Computed values

BEEF-vdW on rev-vdW-DF2 geometries predicts that an ordered monolayer of the carboxylic acid C9H18O2 (R-COOH → RCOO* + ½ H2, R = octyl) on bare (110) surface of NiAl (remark: not checked against measurements; a small difference, which magnifies errors) has a reaction energy per added molecule (on going from 3.46 to 4.33 per nm², negative if favourable) of -2.0 eV.